Task: estimate the r2SCAN+rVV10 result for glassy Sb–Te–S (15 at.% Sb, 65 at.% Te and 20 at.% S) (remark: a learned potential made the glass).
Answer: density 5.333 g/cm3, elastic modulus 19.0 GPa, average number of nearest neighbors per atom 2.39, average distance between bonded atoms 2.734 Å and formation energy per atom 0.0252 eV atom⁻¹

Task: estimate the r2SCAN meta-GGA result for a-Co–Ni–B (38 at.% Co, 32 at.% Ni and 30 at.% B) (remark: a learned potential made the glass).
Answer: density 8.046 g/cm3, average number of nearest neighbors per atom 11.8, average distance between bonded atoms 2.335 Å and formation energy per atom -0.0476 eV atom⁻¹

Q: What does r2SCAN+rVV10 give for glassy SiLaCaNaOx (Si:La:Ca:Na = 69:12:10:9) (remark: a learned potential made the glass)?
A: The density is 3.032 g/cm3, the elastic modulus is 71.7 GPa, the average cation coordination number is 4.69, the average distance between bonded atoms is 1.967 Å and the formation energy per atom is -3.09 eV atom⁻¹.

Task: estimate the r2SCAN+rVV10 result for glassy ZnGeAlWOx (Zn:Ge:Al:W = 69:14:11:6) (remark: a learned potential made the glass).
Answer: density 5.285 g/cm3, elastic modulus 86.3 GPa, average cation coordination number 4.30, average distance between bonded atoms 1.925 Å and formation energy per atom -1.87 eV atom⁻¹

Task: estimate the r2SCAN+rVV10 result for glassy Ge–Te–Se (26 at.% Ge, 45 at.% Te and 29 at.% Se) (remark: a learned potential made the glass).
Answer: density 4.940 g/cm3, elastic modulus 18.0 GPa, average number of nearest neighbors per atom 2.56, average distance between bonded atoms 2.555 Å and formation energy per atom -0.0454 eV atom⁻¹

Q: What does r2SCAN+rVV10 give for glassy indium hafnium oxide (Hf/(In+Hf) = 0.22) (remark: a learned potential made the glass)?
A: The density is 7.425 g/cm3, the elastic modulus is 120 GPa, the average cation coordination number is 5.84, the average distance between bonded atoms is 2.150 Å and the formation energy per atom is -2.25 eV atom⁻¹.

Q: What does r2SCAN+rVV10 give for glassy AlSiLuHfOx (Al:Si:Lu:Hf = 49:20:19:12) (remark: a learned potential made the glass)?
A: The density is 5.205 g/cm3, the elastic modulus is 125 GPa, the average cation coordination number is 5.00, the average distance between bonded atoms is 1.936 Å and the formation energy per atom is -3.34 eV atom⁻¹.

Task: estimate the r2SCAN+rVV10 result for glassy HfZrAlOx (Hf:Zr:Al = 75:19:6) (remark: a learned potential made the glass).
Answer: density 8.466 g/cm3, elastic modulus 160 GPa, average cation coordination number 6.37, average distance between bonded atoms 2.100 Å and formation energy per atom -3.68 eV atom⁻¹

Task: estimate the r2SCAN+rVV10 result for glassy Sn–Sb–Te–S (12 at.% Sn, 10 at.% Sb, 52 at.% Te and 26 at.% S) (remark: a learned potential made the glass).
Answer: density 5.324 g/cm3, elastic modulus 23.0 GPa, average number of nearest neighbors per atom 2.65, average distance between bonded atoms 2.725 Å and formation energy per atom -0.0783 eV atom⁻¹

Q: What does r2SCAN+rVV10 give for glassy Ga–In–Se (23 at.% Ga, 7 at.% In and 70 at.% Se) (remark: a learned potential made the glass)?
A: The density is 4.701 g/cm3, the elastic modulus is 26.1 GPa, the average distance between bonded atoms is 2.479 Å and the formation energy per atom is -0.412 eV atom⁻¹.

Task: estimate the r2SCAN+rVV10 result for glassy SiAlBOx (Si:Al:B = 66:24:10) (remark: a learned potential made the glass).
Answer: density 2.303 g/cm3, elastic modulus 68.5 GPa, average cation coordination number 3.94, average distance between bonded atoms 1.635 Å and formation energy per atom -2.94 eV atom⁻¹

Task: estimate the r2SCAN+rVV10 result for glassy Si–Sb–Te (28 at.% Si, 9 at.% Sb and 63 at.% Te) (remark: a learned potential made the glass).
Answer: density 4.631 g/cm3, elastic modulus 17.9 GPa, average number of nearest neighbors per atom 2.69, average distance between bonded atoms 2.598 Å and formation energy per atom 0.0149 eV atom⁻¹